Simulation summary

Task: estimate the rev-vdW-DF2 result for CH$_2$C(C)CH* dissociation to CH$_2$CC* + CH* on RuAl(100)-Al (remark: this method missed its lab check).
Answer: barrier height from the adsorbed reactant to the transition state 1.28 eV

Q: What does rev-vdW-DF2 give for the reaction cyclo[CH(SiH3)CHCHCHCH]* → (Cp)* + SiH3* on Sc/Si-terminated ScSi(010) (axes c < a < b) (remark: this method missed its lab check; the program warned about an electronic state)?
A: The barrier height from the adsorbed reactant to the transition state is 0.40 eV.

Task: estimate the rev-vdW-DF2 result for the reaction Zn(N(CH3)2)(C2H5)* → Zn(N(CH3)2)* + C2H5* on Mo(110) (remark: this method missed its lab check).
Answer: barrier height from the adsorbed reactant to the transition state 0.31 eV and apparent activation energy relative to the gas-phase reactant -2.36 eV

Q: What does optB88-vdW//rev-vdW-DF2 give for the reaction NH* → H* + N* on Mo/N-terminated β-Mo2N(001) (remark: the same calculation in rev-vdW-DF2 missed its lab check)?
A: The barrier height from the adsorbed reactant to the transition state is 1.12 eV.

Q: What does rev-vdW-DF2 give for splitting of chemisorbed SiCl$_2$I$_2$ into adsorbed SiCl$_2$I and an iodine adatom on Si-terminated MoSi$_2$(112) with the tetragonal structure (remark: this method missed its lab check; an adsorbate has partly split)?
A: The barrier height from the adsorbed reactant to the transition state is 0.15 eV.

Q: What does RPBE//rev-vdW-DF2 give for the reaction cyclo[C(CH3)CH2CH2CHCH]* → MeCpH* + H* on Ir(211) (MeCpH: 1-methylcyclopentadiene)?
A: The barrier height from the adsorbed reactant to the transition state is 0.33 eV.

Task: estimate the optB88-vdW//rev-vdW-DF2 result for the reaction RhO(MeCp)* → Rh(MeCp)* + O* on Rh(211) (remark: the same calculation in rev-vdW-DF2 missed its lab check).
Answer: barrier height from the adsorbed reactant to the transition state 0.09 eV

Task: estimate the r²SCAN+rVV10//rev-vdW-DF2 result for AlBrI(ads) → AlI(ads) + Br(ads) on Al-terminated γ-TiAl(110) (remark: the same calculation in rev-vdW-DF2 missed its lab check; the slab's lower magnetic state isn't used).
Answer: barrier height from the adsorbed reactant to the transition state 0.34 eV

Task: estimate the RPBE//rev-vdW-DF2 result for the surface step SiCl$_2$OC(CH$_3$)(CHC(CH$_3$)(O))* → SiClOC(CH$_3$)(CHC(CH$_3$)(O))* + Cl* on the Ni/Si-terminated NiSi(111) surface (remark: the surface itself rearranges).
Answer: barrier height from the adsorbed reactant to the transition state 0.69 eV

Task: estimate the r²SCAN+rVV10//rev-vdW-DF2 result for the reaction SiClI* → SiCl* + I* on Si-terminated C49-TiSi2(021) (axes a < c < b) (remark: the same calculation in rev-vdW-DF2 missed its lab check; the saddle is mainly another motion than the bond's breaking).
Answer: barrier height from the adsorbed reactant to the transition state 0.29 eV

Task: estimate the RPBE//rev-vdW-DF2 result for RuOF3(a) → RuF3(a) + O(a) on the Ru(0001) facet.
Answer: barrier height from the adsorbed reactant to the transition state 0.46 eV

Q: What does rev-vdW-DF2 give for the reaction NbF4* → NbF3* + F* on Si-terminated NbSi2(10-12) (remark: this method missed its lab check; the surface itself rearranges)?
A: The barrier height from the adsorbed reactant to the transition state is 0.47 eV.

Task: estimate the RPBE//rev-vdW-DF2 result for the reaction P2* → 2 P* on Ni-terminated δ-Ni2Si(100) (axes b < a < c) (remark: the saddle has no imaginary mode on a rigid slab; the barrier may be too low, as DFT didn't follow the whole path).
Answer: barrier height from the adsorbed reactant to the transition state 0.16 eV

Task: estimate the RPBE//rev-vdW-DF2 result for the reaction SiI2OCH(CH2N(CH3)2)(CH3)* → SiIOCH(CH2N(CH3)2)(CH3)* + I* on Si-terminated NiSi2(111).
Answer: barrier height from the adsorbed reactant to the transition state 0.61 eV

Task: estimate the rev-vdW-DF2 result for the reaction CH4* → CH3* + H* on Al-terminated θ-CuAl2(001) precovered with 8.2 CH3 per nm² (1.46 nm² cell) (remark: this method missed its lab check on clean surfaces' barriers; the surface itself rearranges).
Answer: barrier height from the adsorbed reactant to the transition state 2.51 eV, apparent activation energy relative to the gas-phase reactant 2.38 eV and difference in gas-referenced transition-state energy between the covered and clean surfaces (covered − clean) 1.07 eV

Task: estimate the rev-vdW-DF2 result for the elementary step Rh(CH$_2$CHCH$_2$)(CH$_2$CCH$_2$)* → Rh(CH$_2$CHCH$_2$)* + CH$_2$CCH$_2$* on Si-terminated RhSi(011) in the MnP structure (b < a < c setting) (remark: this method missed its lab check).
Answer: barrier height from the adsorbed reactant to the transition state 0.93 eV

Task: estimate the RPBE//rev-vdW-DF2 result for the dissociation of adsorbed CH$_3$C into adsorbed CH$_2$C and H on Co(0001).
Answer: barrier height from the adsorbed reactant to the transition state 0.89 eV

Q: What does optB88-vdW//rev-vdW-DF2 give for the reaction CH3NCH2* → CH3NCH* + H* on Si-terminated Mo3Si(110) (remark: the same calculation in rev-vdW-DF2 missed its lab check)?
A: The barrier height from the adsorbed reactant to the transition state is 0.79 eV and the apparent activation energy relative to the gas-phase reactant is -0.87 eV.

Q: What does rev-vdW-DF2 give for the reaction AlBrI3* → AlI3* + Br* on Al-terminated Al3Ta(110) (remark: this method missed its lab check; a bond is so stretched that an adsorbate may be little more than its pieces)?
A: The barrier height from the adsorbed reactant to the transition state is 0.06 eV.

Task: estimate the r²SCAN+rVV10//rev-vdW-DF2 result for the elementary step CH$_2$CC* → CHCC* + H* at the Al/Ni-terminated (110) surface of NiAl (remark: the same calculation in rev-vdW-DF2 missed its lab check).
Answer: barrier height from the adsorbed reactant to the transition state 1.26 eV

Q: What does optB88-vdW//rev-vdW-DF2 give for the reaction cyclo[C(CCH2)CCHCHCH]* → cyclo[CCCHCHCH]* + CH2C* on Ru/Si-terminated CsCl-type RuSi(110) (remark: the same calculation in rev-vdW-DF2 missed its lab check)?
A: The barrier height from the adsorbed reactant to the transition state is 1.65 eV.

Task: estimate the r²SCAN+rVV10//rev-vdW-DF2 result for Ta(NH)Br* dissociation into TaBr* + NH* on the nitrogen-terminated (10-11) surface of ε-TaN (remark: the same calculation in rev-vdW-DF2 missed its lab check; the saddle has no imaginary mode on a rigid slab).
Answer: barrier height from the adsorbed reactant to the transition state 0.89 eV

Task: estimate the r²SCAN+rVV10//rev-vdW-DF2 result for CHCCH dissociation into CHC and CH on the Si-terminated (011) surface of IrSi (lattice axes b < a < c) (remark: the same calculation in rev-vdW-DF2 missed its lab check).
Answer: barrier height from the adsorbed reactant to the transition state 1.92 eV

Task: estimate the rev-vdW-DF2 result for the reaction CH3NCH2* → CH2NCH2* + H* on Hf/N-terminated HfN(100) (remark: this method missed its lab check; the program warned about an electronic state).
Answer: barrier height from the adsorbed reactant to the transition state 0.55 eV and apparent activation energy relative to the gas-phase reactant -1.42 eV

Task: estimate the rev-vdW-DF2 result for H loss from HN(CH$_3$)$_2$* to give N(CH$_3$)$_2$* and H* on the Si-terminated (210) facet of TiSi (axis convention b < c < a) (remark: this method missed its lab check).
Answer: barrier height from the adsorbed reactant to the transition state 1.12 eV and apparent activation energy relative to the gas-phase reactant -0.30 eV

Q: What does r²SCAN+rVV10//rev-vdW-DF2 give for cyclo[CH(SiH$_2$)CHCHCHCH]* + * → cyclo[CH(SiH)CHCHCHCH]* + H* on CoSi$_2$(110) (Co/Si-terminated) (remark: the same calculation in rev-vdW-DF2 missed its lab check; the saddle has no imaginary mode on a rigid slab)?
A: The barrier height from the adsorbed reactant to the transition state is 0.22 eV.

Task: estimate the optB88-vdW//rev-vdW-DF2 result for splitting of chemisorbed SiBrI$_2$ into adsorbed SiBrI and an iodine adatom on Si-terminated WSi$_2$(112) with the tetragonal structure (remark: the same calculation in rev-vdW-DF2 missed its lab check).
Answer: barrier height from the adsorbed reactant to the transition state 0.01 eV

Q: What does RPBE//rev-vdW-DF2 give for the reaction WF5* → WF4* + F* on W(110) (remark: the saddle is mainly another motion than the bond's breaking)?
A: The barrier height from the adsorbed reactant to the transition state is 0.35 eV.

Task: estimate the RPBE//rev-vdW-DF2 result for Ta(CH$_3$)$_2$* dissociation to Ta(CH$_3$)* + CH$_3$* on TaSi$_2$(10-12)-Si.
Answer: barrier height from the adsorbed reactant to the transition state 0.14 eV

Task: estimate the optB88-vdW//rev-vdW-DF2 result for CH$_3$N(CH$_2$)CH$_2$CHN(CH$_2$)CH$_3$(a) → CH$_3$NCH$_2$CHN(CH$_2$)CH$_3$(a) + CH$_2$(a), CoSi(100), Co/Si termination (remark: the same calculation in rev-vdW-DF2 missed its lab check).
Answer: barrier height from the adsorbed reactant to the transition state 1.07 eV